Simulation summary

Within HSE06 hybrid DFT, a Te-for-I substitution (Te_I) (next to 4 K and 2 Na) in K3Na2I5 (Immm, #71) (substituted fraction x = 1/15) is found to have a lattice parameter a of 4.881 Å, a lattice parameter b of 6.990 Å, a lattice parameter c of 24.11 Å, an average nearest-neighbor distance at the 6-coordinate dopant site of 3.495 Å and a volume change per atom of 0.299 %.

Within HSE06 hybrid DFT, a Ga-for-Zn substitution (Ga_Zn) in Mg2ZnS2Se (Cmc2_1, #36) (substituted fraction x = 1/8) is found to have a lattice parameter a of 12.08 Å, a lattice parameter b of 7.009 Å, a lattice parameter c of 6.548 Å, an average nearest-neighbor distance at the 4-coordinate dopant site of 2.548 Å and a volume change per atom of 0.879 %.